{"formula": "amorphous HfO2 with 6.7 OH per nm²", "case": "reaction O-H* + HfCl4 → O-HfCl3* + HCl at a full inhibitor layer of 1,2-ethanedithiol (bound by ethanedithiol + OH* → C2H5S2* + H2O; 3.3 per nm²), 1.19 nm² cell, gas at 10 Pa", "xc": "transition-state theory on ωB97M-V//r2SCAN+rVV10", "remark": "not checked against measurements; an unconfirmed saddle; one patch of a glass that a learned potential made; the separated products may be too high; with estimated vibrations", "base-10 logarithm of the per-site net rate in s⁻¹ at 150 °C, assuming no competing reactions": -0.7, "base-10 logarithm of the per-site net rate in s⁻¹ at 250 °C, assuming no competing reactions": -0.1, "base-10 logarithm of the per-site net rate in s⁻¹ at 350 °C, assuming no competing reactions": -0.3}